DFT results

| Compound | Symmetry | System | Functional | Remark | Result |
|---|---|---|---|---|---|
| Pb4MnSe2Te3 | I4mm | -1.2% biaxial strain in the (001) plane | MACE-MPA-0 (machine-learned potential) | not the ground state | elastic strain energy 2.943 meV atom⁻¹; mean in-plane stress σ∥ (positive = tensile) -1.284 GPa |
| corundum-type Ta2Mg4O9 | - | ε_biax = +1.5% in the (0001) plane, all other strains zero | GGA-PBEsol | - | elastic strain energy 5.436 meV atom⁻¹; mean in-plane stress σ∥ (positive = tensile) 5.651 GPa |
| ordered Zr0.5Ti0.5O2 | P-421m | +1% [001] uniaxial strain | rigid-ion Morse (force field) | - | elastic strain energy 1.471 meV atom⁻¹; longitudinal stress in uniaxial tension (+) or compression (−) 4.038 GPa |
| FeMnGe | Pmmn | biaxially strained by +0.8% in the (001) plane | MACE-MPA-0 (machine-learned potential) | - | elastic strain energy 1.295 meV atom⁻¹; mean in-plane stress σ∥ (positive = tensile) 1.915 GPa |